crystal	case	theory	remark	result
Q³ α-cristobalite SiO2(101) surface (4.9 SiOH nm⁻²)	band of the O-H stretch of OH bonded to Si (2 modes per cell) at the reacting site before the step O-H* + Hf(NEtMe)4 → O-Hf(NEtMe)3* + HNEtMe, cell area 1.6 nm²	r2SCAN+rVV10	-	mean length of the stretching bonds 0.964 Å; Cartesian force constant between the bond's two atoms (along the bond) 48.9 eV/Å²
clean silicon (100) surface with p(2×2) dimer buckling	band of the Hf-Cl stretch of Cl bonded to Hf (mixed with the motion of the slab's own bonds; the lower in wavenumber of 2 such; one mode per cell) at the reacting site after the step HfCl4 → HfCl3* + Cl*, cell area 1.2 nm²	r2SCAN+rVV10	the product may have lower forms	mean length of the stretching bonds 2.376 Å; Cartesian force constant between the bond's two atoms (along the bond) 10.4 eV/Å²
(0001) surface of β-Si3N4 bearing 6.0 NH2 and 6.0 NH per square nanometer	band of the N-H stretch of weakly hydrogen-bonded NH bonded to two Si (one mode per cell) at the reacting site before the step N-H* + SiMe2(NMe2)2 → N-SiMe2(NMe2)* + HNMe2, cell area 1.5 nm²	PBEsol	-	mean length of the stretching bonds 1.040 Å
hydroxylated monoclinic HfO2(-111), with 2.3 terminal OH and 2.3 bridging OH per nm²	band of the antisymmetric C-F stretch of CF bonded to C and two F (mixed with the skeletal bend at C bonded to C and three F; the lower in wavenumber of 2 such; one mode per cell) at the reacting site after the step OH* + CF3COOH → O2CCF3* + H2O, 1.3 nm² cell	r2SCAN+rVV10	the product may have lower forms	mean length of the stretching bonds 1.348 Å; Cartesian force constant between the bond's two atoms (along the bond) 23.7 eV/Å²; share of the named motion in the band 73 %
otherwise H-terminated Ge(110)	band of the Ge-S stretch of SH bonded to Ge (one mode per cell) at the reacting site after the step H2S(g) → SH* + H* (at two bonded surface atoms (bare Ge and bare Ge)), cell area 1.4 nm²	rev-vdW-DF2	the product may have lower forms	mean length of the stretching bonds 2.274 Å
pristine Ru(0001) slab	band of the Mo-O stretch of O bonded to Mo and Ru (one mode per cell) at the reacting site after the step MoO2Cl2 → MoOCl2* + O*, cell area 1.0 nm²	PBEsol	the product may have lower forms	mean length of the stretching bonds 1.760 Å